First-principles data

Within PBE, a sheet of HfS2 (P63mc) (1 layer) is found to have an IP of 6.5 eV. Within PBEsol, a BaPbH$_{6}$(11$\bar{2}$0) slab (No. 166) (d$_{slab}$ = 3.6 Å) is found to have an IP of 4.4 eV. a CrNbO$_{4}$(100) slab (No. 119) (d$_{slab}$ = 7.7 Å) was studied in LDA, where its maximum local spin moment equals 2.737 Bohr magnetons. TiRhCu$_{2}$Al$_{8}$ (No. 89) was studied in PBEsol, where its DOS within ~0.4 eV of E$_{F}$ equals 0.484 states/eV per atom.